First-principles data

Compound; Symmetry; Functional; Remark; Result
Zn2Be2TeSe3; Pm, No. 6; PBEsol; -; "reciprocal of the direction-averaged inverse hole effective mass 0.323 mₑ; G_VRH 35.42 GPa; E_Hill 90.13 GPa; highest Γ-point phonon frequency of the simulation cell 502.5 1/cm; energy of mixing ΔE_mix (reference states: BeZnTe2 and BeZnSe2, both in space group Pmc21) 31.01 meV atom⁻¹; Hill-averaged Poisson ratio 0.272"
LaTl5Te4; C2/m; r2SCAN; -; reciprocal of the direction-averaged inverse hole effective mass 0.494 mₑ
Cs2SnBr4I2; I4/mmm; rSCAN; doubtful; reciprocal of the direction-averaged inverse hole effective mass 1.128 mₑ
Zn4P2BrCl; I-4, No. 82; HSE06; -; "reciprocal of the direction-averaged inverse hole effective mass 0.814 mₑ; energy of mixing ΔE_mix (reference states: Zn2PBr and Zn2PCl, both in space group I-42d) 2.687 meV atom⁻¹"